Q: What does HSE06 give for Ge substituting for O (site 1 of 4) in Sr3Sn2O7 [Cmcm] (1 in 14)?
A: The lattice constant a is 20.74 Å, the lattice constant b is 6.065 Å, the lattice constant c is 5.878 Å, the mean distance from the doped site to its 2 nearest neighbours is 2.547 Å and the change in volume per atom is 9.001 %.

Q: What does r²SCAN give for a Cd_{Zr} center in β-ZrSi [Cmcm, #63] (x_Cd = 25%) (remark: doubtful: the result may have an error that comes from the set-up or the analysis)?
A: The mean distance from the doped site to its 7 nearest neighbours is 2.879 Å.

Q: What does r²SCAN give for a neutral Hf_{Sc} center in intermetallic ScHf₄In₅ [P4/mmm, #123] (40-atom host supercell)?
A: The density of states within about 0.4 eV of the Fermi level is 0.610 states/eV per atom.

Q: What does LDA+U give for the (111) surface of TbTl3 [Pm-3m] (5.4 Å film) (remark: not the ground state; doubtful: the cells may be in different spin or electronic states, so their differences needn't come from the stated change)?
A: The density of states within about 0.2 eV of the Fermi level is 0.823 states/eV per atom, the spin polarisation near the Fermi level is 21.42 % and the largest spin moment on one atom is 6.031 μB.